Simulation summary

We ran PBEsol on r2SCAN geometries on one impact of a neutral 35 eV Ar atom on (2×1)-reconstructed silicon (100) surface with one bromine atom bonded to each dimer atom (incident along the normal, aimed at a point 0.1 Å from the highest Si atom, on a line that passes 0.77 Å from Br 2.1 Å above the top and 0.10 Å from Si at the top, slab at 0 K) (remark: not checked against measurements; a longer run might end differently; one trajectory, not a mean) and found that its lasting energy change (of the relaxed slab and whatever left it, at rest, over the untouched slab and the free projectile) is 1.97 eV.